First-principles data

| crystal | space group | functional | result |
|---|---|---|---|
| monoclinic Au6Zn5Sn | P2/m | r2SCAN | Sn 5p electron count per atom (filled states) 3.3; Sn 5p-band center vs. EF (occupied states) -4.12 eV |
| Cr2CoB2 | Cmmm | r2SCAN | Cr 3d electron count per atom (filled states) 5.2; Cr 3d-band center vs. EF (occupied states) -2.70 eV; Co 3d electron count per atom (filled states) 7.6; Co 3d-band center vs. EF (occupied states) -2.85 eV; B 2p electron count per atom (filled states) 2.6; B 2p-band center vs. EF (occupied states) -5.42 eV |
| tetragonal BaAu4Zn2 | I4/mmm | r2SCAN | Ba 5p electron count per atom (filled states) 6.0; Ba 5p-band center vs. EF (occupied states) -13.36 eV; Au 5d electron count per atom (filled states) 9.8; Au 5d-band center vs. EF (occupied states) -4.55 eV; Zn 3d electron count per atom (filled states) 10; Zn 3d-band center vs. EF (occupied states) -7.51 eV |
| triclinic C36H20Fe4O12P2S2 | P-1 | r²SCAN+rVV10 | P 3p electron count per atom (filled states) 3.0; P 3p-band center vs. VBM (occupied states) -3.39 eV; O 2p electron count per atom (filled states) 4.4; O 2p-band center vs. VBM (occupied states) -6.20 eV; S 3p electron count per atom (filled states) 4.1; S 3p-band center vs. VBM (occupied states) -3.19 eV |
| rhombohedral K3Ag3As2 | R-3m | r²SCAN+rVV10 | K 3p electron count per atom (filled states) 6.0; K 3p-band center vs. VBM (occupied states) -14.41 eV; Ag 4d electron count per atom (filled states) 9.8; Ag 4d-band center vs. VBM (occupied states) -4.14 eV; As 4s electron count per atom (filled states) 1.8; As 4s-band center vs. VBM (occupied states) -9.89 eV |
| La6Ir2Se3S | C2/m | r²SCAN+rVV10 | Se 4p electron count per atom (filled states) 4.5; Se 4p-band center vs. EF (occupied states) -3.89 eV; S 3p electron count per atom (filled states) 4.6; S 3p-band center vs. EF (occupied states) -4.45 eV |
| trigonal K3CmSb2O6 | P-3m1 | r2SCAN | K 3p electron count per atom (filled states) 6.0; K 3p-band center vs. VBM (occupied states) -13.08 eV; per-atom curium 6d orbital population (occupied states) 1.3; occupied Cm 6d band center relative to the VBM -3.15 eV; per-atom curium 5f orbital population (occupied states) 7.1; occupied Cm 5f band center relative to the VBM -0.87 eV |
| Mg6Pd3Ga | Cmc21 | r2SCAN | Pd 4d electron count per atom (filled states) 9.7; Pd 4d-band center vs. EF (occupied states) -3.18 eV; Ga 4s electron count per atom (filled states) 1.7; Ga 4s-band center vs. EF (occupied states) -6.30 eV; Ga 4p electron count per atom (filled states) 3.4; Ga 4p-band center vs. EF (occupied states) -2.61 eV |
| monoclinic La3Co2Sn3 | C2/m | r2SCAN | Sn 5s electron count per atom (filled states) 1.4; Sn 5s-band center vs. EF (occupied states) -7.62 eV; Sn 5p electron count per atom (filled states) 2.8; Sn 5p-band center vs. EF (occupied states) -2.48 eV |
| monoclinic Pt4CuSn | C2/m | r2SCAN | Sn 5p electron count per atom (filled states) 2.7; Sn 5p-band center vs. EF (occupied states) -4.99 eV |
| monoclinic Rh(NH3)3Cl3 | P2_1/m | r²SCAN+rVV10 | Rh 4d electron count per atom (filled states) 7.6; Rh 4d-band center vs. VBM (occupied states) -1.73 eV; N 2p electron count per atom (filled states) 4.2; N 2p-band center vs. VBM (occupied states) -6.43 eV; H 1s electron count per atom (filled states) 0.4; H 1s-band center vs. VBM (occupied states) -7.30 eV |
| hexagonal TaCoGa | P-62m | r2SCAN | Ta 5d electron count per atom (filled states) 4.1; Ta 5d-band center vs. EF (occupied states) -3.03 eV; Co 3d electron count per atom (filled states) 7.8; Co 3d-band center vs. EF (occupied states) -2.48 eV; Ga 4s electron count per atom (filled states) 1.1; Ga 4s-band center vs. EF (occupied states) -7.85 eV |
| C14H10S5 | P-1 | r²SCAN+rVV10 | C 2p electron count per atom (filled states) 3.1; H 1s electron count per atom (filled states) 0.6; H 1s-band center vs. VBM (occupied states) -6.16 eV; S 3p electron count per atom (filled states) 4.0; S 3p-band center vs. VBM (occupied states) -4.32 eV |
| orthorhombic La2Al2Sn | Cmcm | r2SCAN | Sn 5s electron count per atom (filled states) 1.3; Sn 5s-band center vs. EF (occupied states) -7.50 eV; Sn 5p electron count per atom (filled states) 2.9; Sn 5p-band center vs. EF (occupied states) -2.08 eV |
| Sc2CuSb | Amm2 | r2SCAN | Sc 3d electron count per atom (filled states) 1.9; Sc 3d-band center vs. EF (occupied states) -1.77 eV; Cu 3d electron count per atom (filled states) 9.7; Cu 3d-band center vs. EF (occupied states) -3.32 eV; Sb 5s electron count per atom (filled states) 1.6; Sb 5s-band center vs. EF (occupied states) -10.33 eV |
| hexagonal TaNbSe4 | P-6m2 | r²SCAN+rVV10 | Ta 5d electron count per atom (filled states) 3.9; Nb 4d electron count per atom (filled states) 4.1; Nb 4d-band center vs. VBM (occupied states) -2.76 eV; Se 4p electron count per atom (filled states) 4.3; Se 4p-band center vs. VBM (occupied states) -2.96 eV |
| rhombohedral FrSbF6 | R-3 | r2SCAN | Sb 5s electron count per atom (filled states) 0.6; Sb 5s-band center vs. VBM (occupied states) -6.39 eV; Sb 5p electron count per atom (filled states) 0.8; Sb 5p-band center vs. VBM (occupied states) -3.25 eV; F 2p electron count per atom (filled states) 5.6; F 2p-band center vs. VBM (occupied states) -1.16 eV |
| monoclinic NaAgUS3 | P2_1/m | r2SCAN | Ag 4d electron count per atom (filled states) 9.8; Ag 4d-band center vs. EF (occupied states) -4.31 eV; U 6d electron count per atom (filled states) 2.4; U 5f electron count per atom (filled states) 2.9; U 5f-band center vs. EF (occupied states) -1.22 eV; S 3p electron count per atom (filled states) 4.7 |
| tetragonal CaCu2Al2 | I4/mmm | r2SCAN | Cu 3d electron count per atom (filled states) 9.8; Cu 3d-band center vs. EF (occupied states) -3.41 eV; Al 3p electron count per atom (filled states) 2.6; Al 3p-band center vs. EF (occupied states) -2.99 eV |
| orthorhombic RuIrGaAl | Pmmm | r2SCAN | Ru 4d electron count per atom (filled states) 7.6; Ru 4d-band center vs. EF (occupied states) -2.06 eV; Ir 5d electron count per atom (filled states) 8.1; Ir 5d-band center vs. EF (occupied states) -3.07 eV; Ga 4s electron count per atom (filled states) 0.9; Ga 4s-band center vs. EF (occupied states) -7.87 eV |
| monoclinic C8H10BaN2O7 | C2/c | r²SCAN+rVV10 | N 2p electron count per atom (filled states) 3.1; N 2p-band center vs. VBM (occupied states) -5.07 eV; H 1s electron count per atom (filled states) 0.6; H 1s-band center vs. VBM (occupied states) -5.70 eV |
| monoclinic Pt3Ga2Ge | P2_1/m | r2SCAN | Pt 5d electron count per atom (filled states) 9.0; Pt 5d-band center vs. EF (occupied states) -3.93 eV; Ga 4s electron count per atom (filled states) 1.2; Ga 4s-band center vs. EF (occupied states) -7.12 eV; Ga 4p electron count per atom (filled states) 2.1; Ga 4p-band center vs. EF (occupied states) -4.41 eV |
| rhombohedral CaScAu4Ga2 | R-3m | r2SCAN | Sc 3d electron count per atom (filled states) 1.9; Sc 3d-band center vs. EF (occupied states) -2.96 eV; Au 5d electron count per atom (filled states) 9.6; Au 5d-band center vs. EF (occupied states) -5.01 eV; Ga 4s electron count per atom (filled states) 1.5; Ga 4s-band center vs. EF (occupied states) -6.44 eV |
| Eu2In | Pnma | r2SCAN | Eu 5d electron count per atom (filled states) 1.4; Eu 5d-band center vs. EF (occupied states) -1.50 eV; Eu 4f electron count per atom (filled states) 6.9; Eu 4f-band center vs. EF (occupied states) -0.43 eV; In 5s electron count per atom (filled states) 1.1; In 5s-band center vs. EF (occupied states) -5.19 eV |
| monoclinic Rb2Th(AsO4)2 | P2_1/c | r2SCAN | As 4s electron count per atom (filled states) 0.5; As 4s-band center vs. VBM (occupied states) -7.43 eV; As 4p electron count per atom (filled states) 1.2; As 4p-band center vs. VBM (occupied states) -3.98 eV; O 2p electron count per atom (filled states) 4.9; O 2p-band center vs. VBM (occupied states) -1.66 eV |
| monoclinic AgTeS2O8 | C2/m | r²SCAN+rVV10 | S 3p electron count per atom (filled states) 1.2; S 3p-band center vs. VBM (occupied states) -7.21 eV; O 2p electron count per atom (filled states) 4.8; O 2p-band center vs. VBM (occupied states) -4.16 eV |
| tetragonal BaSr2RhIn | P4/mmm | r2SCAN | Ba 5p electron count per atom (filled states) 6.0; Ba 5p-band center vs. EF (occupied states) -14.91 eV; Rh 4d electron count per atom (filled states) 8.9; Rh 4d-band center vs. EF (occupied states) -1.88 eV; In 5s electron count per atom (filled states) 1.5; In 5s-band center vs. EF (occupied states) -5.25 eV |
| monoclinic Sr2CoTaO6 | C2/m | r²SCAN+U | Co 3d electron count per atom (filled states) 7.1; Co 3d-band center vs. VBM (occupied states) -2.23 eV; Ta 5d electron count per atom (filled states) 2.5; Ta 5d-band center vs. VBM (occupied states) -3.86 eV; O 2p electron count per atom (filled states) 5.1; O 2p-band center vs. VBM (occupied states) -2.43 eV |
| triclinic Ni(O2)2(SO4)2 | P-1 | r²SCAN+rVV10 | Ni 3d electron count per atom (filled states) 8.0; Ni 3d-band center vs. EF (occupied states) -3.79 eV; S 3p electron count per atom (filled states) 1.2; S 3p-band center vs. EF (occupied states) -7.32 eV; O 2p electron count per atom (filled states) 4.4; O 2p-band center vs. EF (occupied states) -4.48 eV |
| tetragonal Pd4Sb | I4/m | r2SCAN | Pd 4d electron count per atom (filled states) 9.4; Pd 4d-band center vs. EF (occupied states) -2.78 eV; Sb 5s electron count per atom (filled states) 1.5; Sb 5s-band center vs. EF (occupied states) -10.40 eV; Sb 5p electron count per atom (filled states) 3.2; Sb 5p-band center vs. EF (occupied states) -4.70 eV |
| monoclinic RbHgFe2Cl8 | C2/m | r²SCAN+U+rVV10 | Cl 3p electron count per atom (filled states) 5.6; Cl 3p-band center vs. VBM (occupied states) -3.19 eV |
| Rb2AcUS4 | P2/m | r²SCAN+rVV10 | Rb 4p electron count per atom (filled states) 6.0; Rb 4p-band center vs. VBM (occupied states) -12.41 eV; Ac 6d electron count per atom (filled states) 1.8; Ac 5f electron count per atom (filled states) 0.4; Ac 5f-band center vs. VBM (occupied states) -3.38 eV; U 6d electron count per atom (filled states) 1.9 |